Calculated properties

FeCu2Al4 (R-3m, rhombohedral)
functional: DFT-r2SCAN
energy of formation: -0.26 eV per atom